First-principles data

Crystal, System, Functional, Mean Bader charge of Y [e], Mean Bader charge of Zr [e], Mean Bader charge of Gd [e], Mean Bader charge of O [e]
"monoclinic (P21/c) ZrO2 with Y on 3.12% of the cation sites, Gd on 3.12% of the cation sites and compensating vacancies on 1.56% of the O sites", "stress-free, one quasi-random Zr30YGdO63 cell", r2SCAN+rVV10, 2.25, 2.68, 2.20, -1.35